{"compound": "O2PdRb2", "space_group": "Immm", "method": "DFT-LDA", "remark": "doubtful: it includes the strain energy of another functional's geometry", "ΔH_f [eV per atom]": -1.27}
{"compound": "ordered InP0.75As0.25", "space_group": "Pm", "system": "V_P⁰ defect (site 1 of 6), vs. pure elements, 32 atoms/cell", "method": "HSE06 hybrid DFT", "remark": "doubtful: it includes the strain energy of another functional's geometry", "formation enthalpy [eV]": 2.78}
{"compound": "Cu2Ge2Np", "space_group": "I4/mmm", "method": "DFT (PBEsol)", "density of electronic states g(E) within roughly 0.4 eV on either side of the Fermi level [states/eV per atom]": 1.433, "spin polarisation in the vicinity of the Fermi level [%]": 82.22, "maximum site-projected spin moment [μB]": 3.555, "expt.": "ordered moment = 1.2 μB (ThCr2Si2 type, for Np)"}
{"compound": "GaLa2Ni4Si3", "space_group": "P-4m2", "system": "Ga_Ni⁰ defect (site 2 of 3), vs. pure elements, 30 atoms/cell", "method": "OFR2", "remark": "doubtful: it includes the strain energy of another functional's geometry", "formation enthalpy [eV]": 0.17}